MnFe2O4 [Imma]
functional: r2SCAN+U
volumetric mass density: 4.99 g/cm³
ΔE vs. competing phases: 30 meV atom⁻¹
experiment: MnFe2O4 (spinel, Fd-3m): density 5 g/cm³ (X-ray density)